α-cristobalite SiO2(101) with 4.9 single silanols per nm², C atom (in C2H5Al; bonded to 2 H and Al) of the adsorbed product of the step O-AlMe2* + H → O-AlMe(CH2)* + H2 (earlier: AlMe3 monomer binds at O-H and loses Me as CH4), coverage 0.61 per nm² | r²SCAN on r²SCAN+rVV10 geometries (remark: the product may have lower forms) | Bader charge of C (ground state) -0.74 e | local spin moment of C (ground state) 0.43 μB
diamond cubic Si [Fd-3m], Ge on Si's site next to interstitial N, charge -1, atom: Ge with 4 Si at 2.38 to 2.40 Å, part of the defect | HSE06 ΔSCF on r²SCAN geometries (remark: such values missed their lab check; one k-point can split like atoms by about 0.3 eV) | core-level Ge 2p binding-energy shift (relative to Ge on Si's site at charge 0) -0.47 eV